formula	space group	case	theory	remark	result
bare Pd(111)	-	surface Pd atom (bonded to 9 Pd, and to C of the adsorbate; 0.2 Å above the adsorbate-free surface's top heavy atom; one of 2 alike) beside reacted InMe3 (split into CH3In (on Pd) and 2 × CH3 (on Pd)), coverage 0.95 per nm²	r2SCAN on r2SCAN+rVV10 geometries	other products may be lower	ground-state q_Bader(Pd) 0.07 e; Bader charge on Pd in the core-hole state, including the charge of the hole 0.21 e
ZrSi2	Cmcm	Pd on Si's site, the lowest of the inequivalent sites	r2SCAN	-	QTAIM atomic charge q(Pd) -0.83 e; local magnetic moment on Pd 0 μB; defect relaxation volume 1.3 Å^3; d_min(Pd-Si) 2.54 angstrom; d_min(Pd-Zr) 2.89 angstrom
WN	Pm-3m	Pd substitutional on W (PdW)	r2SCAN	-	QTAIM atomic charge q(Pd) 0.37 e; local magnetic moment on Pd 0.21 μB; defect relaxation volume 0.8 Å^3; d_min(Pd-N) 2.11 angstrom